Calculated properties

crystal	case	method	average of the Ca–O(Ar) bond lengths [Å]	mean calcium–oxygen distance for coordinated OH⁻ [Å]	mean Ca–O(aqua) distance [Å]	number of hydrogen bonds donated to outer-sphere water molecules	total number of HBs accepted from the outer solvating waters
Ca(C6H4O2)(OH)(H2O)4⁻ (aq)	capped octahedral, singlet, ligand bound by 2 phenolic O; ligand, in any protonation state: catecholate	B3LYP-D4/C-PCM with 12 explicit outer waters	2.391	2.361	2.495	8	7